First-principles data

clean Ir(111) surface, band of the Si-H stretch of SiH bonded to three Ir (one mode per cell) at the reacting site after the step SiH3* → SiH2* + H* (earlier: SiH4 dissociates at its bond to H), supercell cross-section 1.0 nm² by rev-vdW-DF2 (remark: one H had left the Si atom beforehand, which the equation doesn't show; the product may have lower forms) -> mean length of the stretching bonds 1.493 Å
amorphous Al2O3 with 7.2 OH groups/nm², C atom (bonded to 3 H and Si; one of 3 alike) of intact adsorbed SiMe3(OEt), at a coverage of 0.90/nm² by r2SCAN ΔSCF on r2SCAN+rVV10 geometries (remark: not checked against measurements; one small patch, and a learned potential made the glass; the surface is metastable, as it has a lower form) -> core-level C 1s binding-energy shift (relative to C bonded to 3 H and Si in gaseous SiMe3(OEt)) 0.03 eV
α-cristobalite SiO2(101) slab with single (Q3) silanols at a coverage of 4.9 nm⁻², Cl atom (in Cl2HO3Si; bonded to Si; one of 2 alike) of the adsorbed product of the step O-SiHCl2* + O3 → O-SiCl2(OOOH)* (earlier: SiHCl3 binds at O-H and loses Cl as HCl), at a coverage of 0.61/nm² by PBEsol ΔSCF on r2SCAN+rVV10 geometries (remark: its lab check passed, but had no case like this; the product may have lower forms) -> core-level Cl 2p3/2 binding energy (from the vacuum level of the adsorbate-free surface, calibrated to one measured line) 206.01 eV
reaction of TiBr2Cl2 with HCl to form TiBrCl3 and HBr in the gas phase by r2SCAN-D4//ωB97X-D3(BJ) (remark: the same calculation in ωB97M-V missed its lab check on transition metals' reaction enthalpies) -> reaction enthalpy at 298 K -0.1 kJ/mol
Mo(CO)6 on fluorinated bixbyite In2O3(111) (3.4 bridging F/nm²), molecular adsorption, coverage 0.56 nm⁻² by rev-vdW-DF2//r2SCAN+rVV10 (remark: not checked against measurements) -> adsorption energy (negative if bound) -0.46 eV
m-zirconium dioxide, hafnium–vacancy complex (Hf_{Zr}–V_{O}), charge +2, on the O site with 3 Zr at 2.05 to 2.16 Å, atom: Zr with 6 O at 2.04 to 2.22 Å, 2.3 Å from the defect by PBEsol ΔSCF on r2SCAN geometries (remark: such values missed their lab check, which had only other elements) -> core-level Zr 3d binding-energy shift (relative to the perfect crystal) 0.47 eV
Mo3Al intermetallic (Pm-3n), vacancy-mediated migration of gallium, Ga_Mo + V_Mo start, lowest-energy pair with Ga on the Al site, rich limits from the elemental phases or spontaneous vacancy formation, competing phases ignored by optB86b-vdW on r2SCAN geometries (remark: the same calculation in r2SCAN missed its lab check; an upper bound; diffusion in real samples may be far faster) -> activation energy of diffusion with equilibrium vacancies (Mo-rich) 5.33 eV, activation energy of diffusion with equilibrium vacancies (Al-rich) 5.03 eV
β-Si3N4(0001) with 6.0 OH and 6.0 NH per nm², etch step (*N)2(*NH)Si(OH) + HF(g) + H2O(g) → (*N)(*NH)SiF(OH) + *NH + H2O(g) (HF breaking the Si-N back bond (to *N), with H2O as the proton's relay), 1.50 nm² cell by r2SCAN+rVV10 (remark: not checked against measurements; a better way to the gas may need less; the surface is metastable, as it has a lower form) -> desorption energy of the gaseous product 0.55 eV
elementary step Al(CH3)3Cl* + NiCl* → Al(CH3)2Cl* + Ni(CH3)Cl* on Al-terminated NiAl(100) by r2SCAN+rVV10//rev-vdW-DF2 (remark: the same calculation in rev-vdW-DF2 missed its lab check; a bond is so stretched that an adsorbate may be little more than its pieces; the saddle has no imaginary mode on a rigid slab; close to its periodic image, so may depend on the cell's size) -> activation barrier from the separately adsorbed reactants 0.65 eV
HfO2(-111) (monoclinic, hydroxylated, terminal OH 2.3/nm², bridging OH 2.3/nm²), band of the bend of OH bonded to two Hf (the 3rd highest in wavenumber of 3 such; one mode per cell) at the reacting site before the step O-H* + O-HfCl3* → (O)2HfCl2* + HCl (earlier: HfCl4 binds at O-H and loses Cl as HCl), supercell cross-section 1.3 nm² by r2SCAN+rVV10 (remark: not checked against measurements) -> infrared intensity (per cell, field normal to the surface) 73 km/mol
non-crystalline In-Ga oxide of metal composition In:Ga = 1:5, O atom (bonded to 3 Ga; 3.35 Å from the defect) at interstitial H (charge +1; as a hydroxyl; nearest metals Ga at 2.3 Å, Ga at 2.5 Å, In at 2.8 Å, Ga at 2.8 Å and In at 3.3 Å) by LAK on r2SCAN geometries (remark: such values missed their lab check; a learned potential made the glass; includes a lasting rearrangement of the glass) -> quadrupole coupling C_Q of ¹⁷O 3.17 MHz
low-density amorphous InGaZnO4 (5.53 g/cm³), O atom (bonded to 1 Ga and 2 Zn; 3.78 Å from the defect) at two interstitial H from a split H2 (charge 0; as one H on metal and a hydroxyl; the metals nearest to either H are Zn at 1.6 Å, Ga at 2.4 Å, Zn at 2.5 Å, Ga at 2.6 Å and Zn at 2.7 Å) by HSE06 on r2SCAN geometries (remark: such values missed their lab check; a learned potential made the glass) -> quadrupole coupling C_Q of ¹⁷O -3.92 MHz